Simulation summary

bixbyite In$_{2}$O$_{3}$ (space group Ia-3, no. 206), Mg dopant on an In site next to a Mg dopant on an In site, charge -1, spin 1/2, on the In site with 6 O at a mean 2.18 Å and the In site with 6 O at a mean 2.19 Å, about C1 symmetry, nucleus: In with 5 O at 2.11 to 2.20 Å, 2.56 Å from the atom with the most spin
functional: HSE
remark: this charge is never the stable one; the isotropic part lacks core polarization
A(¹¹⁵In) principal value (smallest in magnitude): -219 MHz
principal ¹¹⁵In hyperfine coupling constant of intermediate magnitude: -224 MHz
largest-magnitude principal value of the ¹¹⁵In hyperfine tensor: -225 MHz